trigonal N4 Nb2 Ta1 Ti1 (No. 156); GGA-PBEsol; lowest optical phonon at the zone centre (negative if imaginary): 111.8 cm⁻¹; resistivity from phonons at 300 K (in the basal plane): 25.16 μΩ cm; resistivity from phonons at 300 K (along c): 133.5 μΩ cm; electron-phonon coupling constant λ: 0.253; electrons' mean free path at 300 K: 8.293 nm
tetragonal copper cadmium tin selenide (No. 121), constrained to the Cu<sub>2</sub>ZnSnSe<sub>4</sub> lattice; HISS; calculated band gap: 1.2 eV; vs experimental value: unstrained Cu2CdSnSe4 (stannite, I-42m): band gap = 0.9 eV (298 K)
trigonal Ga1 In2 N6 Sc3 (No. 156), under +1.12% shear between [1-100] and [0001]; GGA-PBEsol; calculated band gap: 1.3 eV
tetragonal As2 Si2 Ta1 V1 (No. 99); HSE; formation energy: -0.6 eV/atom
orthorhombic Mo1 Si2 Ti1 (No. 31); GGA-PBEsol (remark: doubtful); electron-phonon coupling constant λ: 0.397; electrons' mean free path at 300 K: 5.220 nm
SrAgRhH6 (F-43m); PET-OMAD-S (machine-learned potential); formation energy: -0.3 eV/atom
hexagonal K1 Lu1 O2 (No. 194); optPBE-vdW; hole mass (harmonic mean over directions): 1.228 m_e; shear modulus (Hill average): 54.31 GPa; Young's modulus (Hill average): 136.0 GPa; elastic constant C11: 202.1 GPa; elastic constant C12: 54.75 GPa
orthorhombic Cs1 H2 I1 (No. 59); r2SCAN+D4; volume: 31 Å³/atom